Computed values

compound & symmetry & system & theory & energy of formation [eV per atom] & experiment \\
\hline
tetragonal KNa$_2$VO$_4$ & I$\bar{4}$2m, no. 121 & - & DFT (r2SCAN) & -2.36 & - \\
tetragonal TlSn$_2$I$_5$ & I4/mcm, no. 140 & - & r2SCAN+rVV10 & -0.58 & - \\
hexagonal Gd$_3$Sc$_3$Pd$_2$Ag & P$\bar{6}$2m, no. 189 & - & DFT (PBE) & -0.45 & - \\
hexagonal NaW$_4$P$_5$ & P6$_3$/mmc, no. 194 & no spin & DFT (PBE) & -0.44 & - \\
triclinic Na$_4$MgHgF$_8$ & P$\bar{1}$, no. 2 & - & r2SCAN+rVV10 & -2.85 & - \\
cubic ThMg$_2$ & Fd$\bar{3}$m, no. 227 & - & DFT (r2SCAN) & -0.01 & ThMg2 (phase not stated): formation enthalpy -7.5 kcal/mol (298 K) \\
rhombohedral sodium hexafluorotantalate (NaTaF$_6$) & R$\bar{3}$, no. 148 & - & DFT (r2SCAN) & -3.47 & - \\
rhombohedral GaAlPS & R3m, no. 160 & - & r2SCAN+rVV10 & -0.79 & - \\
tetragonal LiCuO$_2$ & I4$_1$/amd, no. 141 & - & DFT (r2SCAN) & -1.24 & - \\
Th4BaN5 & P4/nmm & - & r2SCAN+rVV10 & -1.64 & - \\
Rh(AsF6)F2 & P-1 & - & r2SCAN+rVV10 & -2.06 & - \\
hexagonal ThIr$_3$B$_2$ & P6/mmm, no. 191 & - & DFT (PBE) & -0.69 & - \\
Mo3S6I2 & P-62m & - & r2SCAN+D4 & -0.77 & - \\
orthorhombic RbSrBr$_3$ & Pnma, no. 62 & - & r2SCAN+rVV10 & -2.25 & - \\
tetragonal CsMgP & P4/nmm, no. 129 & - & r2SCAN+rVV10 & -0.81 & - \\
tetragonal Zr$_2$Bi & I4/mmm, no. 139 & - & DFT (PBEsol) & -0.41 & - \\
cubic TiPtIn & F$\bar{4}$3m, no. 216 & - & r2SCAN+rVV10 & -0.65 & - \\
delafossite CuGaO2 & R-3m & - & r2SCAN+rVV10 & -1.55 & - \\
Cs2AgBiCl6 double perovskite & Fm-3m & - & vdW-DF3-opt2 & -1.53 & - \\
orthorhombic GdIBrCl & Cmc2$_1$, no. 36 & - & r2SCAN+rVV10 & -2.11 & - \\
tetragonal Cs$_2$KHF$_2$ & I4/mmm, no. 139 & - & r2SCAN+rVV10 & -2.03 & - \\
monoclinic RhPdSb$_2$ & P2$_1$/m, no. 11 & - & BEEF-vdW & -0.39 & - \\
olivine-type Mg$_2$SnSe$_4$ & - & - & r2SCAN+rVV10 & -1.02 & - \\
hexagonal Y$_5$AgSn$_3$ & P6$_3$/mcm, no. 193 & - & DFT (r2SCAN) & -0.77 & - \\